transition-state theory on r2SCAN+rVV10 run on clean Si(001)-2×1 with rebonded SB steps, reaction GeH4(g) → GeH3* + H* (dissociative adsorption) at two neighbouring rebonded atoms at a step's foot (bare Si and bare Si), 4.73 nm² cell (remark: this method missed its lab check on barriers; the steps were kept buckled, though a level form with spins is lower in some methods) finished: log10 of the reaction rate per free site in s⁻¹ from the gas at 1 Torr and 600 °C = 4.3, log10 of the reaction rate per free site in s⁻¹ from the gas at 1 Torr and 800 °C = 4.1, log10 of the reaction rate per free site in s⁻¹ from the gas at 1 Torr and 1000 °C = 3.9
transition-state theory on RPBE//r2SCAN+rVV10 run on α-cristobalite SiO2(101) with 4.9 F per nm², etch step (*O)SiF3 + HF(g) → *OH + SiF4(g) (HF breaking the last Si-O back bond; once the site has reacted with 2 HF), 1.63 nm² cell (remark: r2SCAN+rVV10 missed its lab check on barriers) finished: log10 of the reaction rate per free site in s⁻¹ from the gas phase at 1 Torr and 25 °C = -20.9, log10 of the reaction rate per free site in s⁻¹ from the gas phase at 1 Torr and 250 °C = -11.0, log10 of the reaction rate per free site in s⁻¹ from the gas phase at 1 Torr and 600 °C = -5.7